DFT results

With r²SCAN, we obtain for the (11-20) surface of Sc2InS [R-3m] (7.1 Å film) a calculated band gap of 0.00 eV.
With GGA-PBEsol, we obtain for a (1 1 0)-oriented surface of Ni-Cu compound NiCu3 [#123] (7.1 Å film) a work function of 4.81 eV.
Calculations on the cobalt platinum fluoride CoPtF6 [#148] with HSE yield a largest spin moment on one atom of 2.773 μB.
Calculations on the point defect V_In^0 in Hf-Au-In compound HfAuIn [#139] (30-atom cell) with r²SCAN yield a density of states within about 0.4 eV of the Fermi level of 0.400 states/eV per atom.
With GGA-PBEsol, we obtain for the Co-Pd compound Co4Pd [#164] (remark: without LO-TO splitting) a highest zone-center phonon frequency of 306 cm-1.
With HSE06+D3(BJ), we obtain for ordered Hf0.25Zr0.75Se2 [#166] a calculated band gap of 0.61 eV.
Calculations on a neutral O vacancy (site 1 of 2) in Mg5NiO6 [C2/m] (36-atom cell) with GGA-PBEsol yield a net spin moment of the cell of 5.99 μB and a largest spin moment on one atom of 1.523 μB.
With CHGNet 0.3.0+D3(BJ) (machine-learned potential), we obtain for the ordered Cd0.25Zn0.75Te(0 1 0) surface [#8] (8.7 Å film) a surface energy of 0.28 J/m2.
With r²SCAN, we obtain for the point defect P_Se in La5CSe4 [#79] (1 in 12) a lattice constant a of 9.475 Å, a lattice constant c of 6.054 Å, a mean distance from the doped site to its 6 nearest neighbours of 2.972 Å and a change in volume per atom of -0.108 %.
Calculations on Tl2ReCl2Br4 [#12] with r2SCAN+rVV10 (remark: not the ground state) yield a largest spin moment on one atom of 2.019 μB.
With rev-vdW-DF2, we obtain for a (0 0 1)-oriented surface of Hf-Ag compound HfAg [#129] (19.6 Å film) a surface energy of 2.90 J/m2.
Calculations on a (1 1 0)-oriented surface of Y-Sc-Pd compound YScPd2 [#123] (9.5 Å film) with MS-PBEl yield a work function of 3.13 eV.
With r²SCAN, we obtain for the point defect Ta_V in mcbirneyite (Cu3V2O8) (1 in 4) a lattice constant a of 5.161 Å, a lattice constant b of 5.443 Å, a lattice constant c of 6.557 Å, a mean distance from the doped site to its 4 nearest neighbours of 1.862 Å and a change in volume per atom of 2.751 %.
Calculations on Fe substituting for Pt in 1T-PtSe2 [P-3m1] (1 in 9) with r2SCAN+rVV10+SOC yield a density of states within about 0.4 eV of the Fermi level of 0.210 states/eV per atom, a net spin moment of the cell of 0.964 μB, a largest spin moment on one atom of 1.239 μB and a largest orbital moment on one atom, in size of 0.032 μB.
Calculations on the point defect As_Rh in W-Rh compound WRh3 [#194] (1 in 18) with SCAN yield a density of states within about 0.4 eV of the Fermi level of 0.732 states/eV per atom.
Calculations on β-BaZrF6 with vdW-DF-cx (remark: doubtful: it relaxed to a cell whose proportions differ from the given one's by over 8%) yield a formation energy of -4.18 eV/atom.
With r2SCAN+rVV10, we obtain for the point defect Zn_Al in Mn-Al compound MnAl [#221] (1 in 16) (remark: doubtful) a net spin moment of the cell of 51.62 μB.
With HSEsol, we obtain for the ordered MgSe0.5Te0.5(1 1 0) surface [#123] (17.1 Å film) an ionization energy of 5.64 eV.
With HSE, we obtain for the point defect Hg_B (next to 2 As and 2 Sb) in B5P2As2Sb [#44] (1 in 25) (remark: doubtful: it includes the strain energy of another functional's geometry) a substitution energy of 3.78 eV.
Calculations on In2W3O12 [Pbcn] with SCAN+rVV10 (remark: doubtful: it includes the strain energy of another functional's geometry) yield a formation energy of -2.14 eV/atom.
Calculations on the point defect Cd_In in Pd-Au-In compound PdAu3In [#15] (1 in 6) with HSE yield a density of states within about 0.4 eV of the Fermi level of 0.236 states/eV per atom.
With r²SCAN, we obtain for the (110) surface of MgHfZrAg [P4mm] (11.1 Å film) a density of states within about 0.2 eV of the Fermi level of 0.856 states/eV per atom.
With GGA-PBEsol, we obtain for the point defect Fe_Pd (site 1 of 4) in keithconnite (Pd20Te7) (1 in 20) a density of states within about 0.4 eV of the Fermi level of 0.493 states/eV per atom, a spin polarisation near the Fermi level of -13.69 %, a net spin moment of the cell of 2.832 μB and a largest spin moment on one atom of 2.662 μB.
With r²SCAN, we obtain for the barium indium bismuth antimonide Ba3In2BiSb3 [#8] a volume of 37.6 Å³/atom.